{"formula": "HgPtO2", "sg": "No. 12", "xc": "hybrid DFT (HSE06)", "calculated bandgap energy [eV]": 1.9}
{"formula": "Ca2Pd4As3", "sg": "No. 119", "xc": "DFT (r2SCAN)", "volumetric mass density [g/cm^3]": 6.83, "energy relative to competing phases [meV/atom]": 9, "E_coh [eV atom⁻¹]": 4.10, "D(EF) [per eV per atom]": 0.37}